First-principles data

formula & case & functional & remark & result \\
\hline
the gas-phase dissociation AgCp⁺ → Ag + Cp⁺ & - & ωB97M-V//ωB97X-D3(BJ) & not checked against measurements & dissociation energy at 0 K 2.80 eV \\
W(110) (clean surface) & reaction Ru(tmm)(CO)3 → C7H5O3Ru* + H* (by C-H scission; Ru(tmm)(CO)3 = tricarbonyl(trimethylenemethane)ruthenium) at a full inhibitor layer of acetylacetone (enol) (bound by Hacac → C5H7O2* + ½ H2; 2.7 per nm²), at a gas pressure of 10 Pa, in a 1.48 nm² simulation cell & transition-state theory on rev-vdW-DF2//r2SCAN+rVV10 & not checked against measurements; assumes that the H is carried off; from a constrained structure, not a true saddle; the top may be a constrained point on the way into the layer; with estimated vibrations & log10 of the net rate per site in s⁻¹, ignoring competing reactions (150 °C) -30.6; log10 of the net rate per site in s⁻¹, ignoring competing reactions (250 °C) -25.5; log10 of the net rate per site in s⁻¹, ignoring competing reactions (350 °C) -22.0 \\
α-cristobalite SiO2(101) with 4.9 single silanols per nm² & reaction O-Mo(NtBu)2(NMe2)* + O → O-Mo(NtBu)2(NMeCH2)* + OH (hydrogen abstraction by a radical; following O-H* + Mo(NtBu)2(NMe2)2 → O-Mo(NtBu)2(NMe2)* + HNMe2; the grafted Mo is bonded to one O of the surface), 1.63 nm² cell & r2SCAN+rVV10 & - & zero-point correction to the reaction energy (from the separated reactants to the separated products) -0.10 eV \\
an antiparallel bilayer of SnSe2 sliding from AbC AcB to AbC BaC stacking & under a vertical pressure of 2 GPa, sites lettered from the bottom, anions in capitals & DFT (LDA) & not checked against measurements & lattice constant (fixed at the lone layer's) 3.771 Å; change in the electrostatic potential step (vacuum above minus below) -106.2 mV; switchable 2D polarization (half the magnitude of the change in the vertical dipole per area) 0.470 pC/m; sliding barrier 55.77 meV per unit cell; sliding barrier per area 4.528 meV/Å²; peak interlayer shear stress 1046 MPa \\